First-principles data

One He atom captured by the Si monovacancy in cobalt monosilicide in No. 198 (He coordinated by 7 Co and 6 Si) was studied in RPBE on rescaled r2SCAN geometries (remark: not checked against measurements), where its binding energy of interstitial He to the vacancy (positive if they attract, without zero-point energy) equals 3.71 eV and its binding energy of interstitial He to the vacancy (positive if they attract, with zero-point energy from r2SCAN) equals 3.72 eV.